DFT results

DFT-PBEsol run on Hf10ZrTiSn4Ge2 (Imm2) finished: density of states within about 0.4 eV of the Fermi level = 0.507 states/eV per atom, energy of mixing from Hf5ZrSn2Ge and Hf5TiSn2Ge in the Amm2 structure = 2.656 meV/atom
DFT (LDA) run on LaCoIrGe2 (I-4m2) finished: density of states within about 0.4 eV of the Fermi level = 0.682 states/eV per atom
DFT (r2SCAN) run on PtTe (R-3m) finished: density of states within about 0.4 eV of the Fermi level = 0.433 states/eV per atom
DFT-PBEsol run on MgFeRh4Al2 (P4/mmm), substitutional Zn on the Al site (site 1 of 2), 1 of 8 replaced finished: density of states within about 0.4 eV of the Fermi level = 0.356 states/eV per atom, spin polarisation near the Fermi level = 11.17 %, net spin moment of the cell = 16.95 μB, largest spin moment on one atom = 3.191 μB
hybrid DFT (HSE06) run on MnFe3Ni (R3m) finished: density of states within about 0.4 eV of the Fermi level = 0.436 states/eV per atom, spin polarisation near the Fermi level = -29.35 %, largest spin moment on one atom = 3.471 μB
HISS run on La5Ti2O12 (C2/m) finished: density of states within about 0.4 eV of the Fermi level = 0.550 states/eV per atom
HSE12s run on Ca2InGaN2 (P4mm) finished: density of states within about 0.4 eV of the Fermi level = 0.086 states/eV per atom
DFT-PBEsol run on Ti8Al2C3N3 (P3m1) finished: density of states within about 0.4 eV of the Fermi level = 0.421 states/eV per atom, shear modulus (Hill average) = 138.7 GPa, Young's modulus (Hill average) = 336.4 GPa, elastic constant C11 = 392.6 GPa, elastic constant C12 = 86.26 GPa, elastic constant C13 = 116.8 GPa
optB86b-vdW run on Ba2YHfO6 (Fm-3m) (remark: doubtful: a missing or small moment may come from starting with too little spin, or none) finished: density of states within about 0.4 eV of the Fermi level = 0.807 states/eV per atom
hybrid DFT (HSE06) run on NbGe2 (P3212), substitutional Mo on the Nb site, 1 of 9 replaced finished: density of states within about 0.4 eV of the Fermi level = 0.275 states/eV per atom
hybrid DFT (HSE06) run on Sc10In3Te3 (P-62m), Ga substituting for In, 1 in 6 finished: density of states within about 0.4 eV of the Fermi level = 0.577 states/eV per atom
DFT (r2SCAN) run on CuAu-type NiPt, substitutional Ag on the Ni site, dopant: Ag, 25% finished: density of states within about 0.4 eV of the Fermi level = 0.987 states/eV per atom, spin polarisation near the Fermi level = -55.07 %, net spin moment of the cell = 3.887 μB, largest spin moment on one atom = 0.999 μB
hybrid DFT (HSE06) run on Mg3Y3AgZn2 (P31m), neutral Zn on the Y site, 27-atom host supercell finished: density of states within about 0.4 eV of the Fermi level = 0.587 states/eV per atom
DFT (r2SCAN) run on AgCu2Al (Pm), substitutional Au on the Ag site (next to 2 Ag, 5 Al and 5 Cu), dopant: Au, 12.5% finished: density of states within about 0.4 eV of the Fermi level = 0.265 states/eV per atom
DFT (r2SCAN) run on Mg2YSi2 (P2/m), substitutional As on the Si site, 1 of 12 replaced finished: density of states within about 0.4 eV of the Fermi level = 0.316 states/eV per atom
r²SCAN+SOC run on Ta5VSn2 (P-4m2), substitutional Nb on the vanadium site, 1 of 4 replaced finished: density of states within about 0.4 eV of the Fermi level = 0.990 states/eV per atom
DFT-PBEsol run on TiIrAl3 (Pm-3m), neutral Ti vacancy, 30-atom cell finished: density of states within about 0.4 eV of the Fermi level = 0.674 states/eV per atom, net spin moment of the cell = 0.001 μB, largest spin moment on one atom = 0.000 μB
hybrid DFT (HSE06) run on Au7Ag2 (P-31m), neutral Au vacancy (next to 2 Ag and 10 Au), 27-atom host supercell (remark: doubtful) finished: density of states within about 0.4 eV of the Fermi level = 0.289 states/eV per atom
DFT (LDA) run on In7N3P3As (Cm), substitutional Si on the In site (site 1 of 7), dopant: Si, 14.3% finished: density of states within about 0.4 eV of the Fermi level = 0.177 states/eV per atom
hybrid DFT (HSE06) run on Ca2Pd6Sn (P-3) finished: density of states within about 0.4 eV of the Fermi level = 0.260 states/eV per atom
hybrid DFT (HSE06) run on AgRh3Ni4Pt (Cm) (remark: doubtful: the cell isn't fully relaxed) finished: density of states within about 0.4 eV of the Fermi level = 0.427 states/eV per atom, spin polarisation near the Fermi level = -42.05 %, largest spin moment on one atom = 1.289 μB, energy of mixing from AgRh3Pt5 and AgRh3Ni5 in the Fmm2 structure = -53.99 meV/atom
r²SCAN-L run on PtTe2 (P-3m1), Hf substituting for Pt, 1 in 9 finished: density of states within about 0.4 eV of the Fermi level = 0.369 states/eV per atom
HSE03 run on C54 TiSi2 finished: density of states within about 0.4 eV of the Fermi level = 0.304 states/eV per atom
SCAN+rVV10 run on Sc5SiTe5 (P-1), Se substituting for Te (site 3 of 3), 1 in 15 finished: density of states within about 0.4 eV of the Fermi level = 0.297 states/eV per atom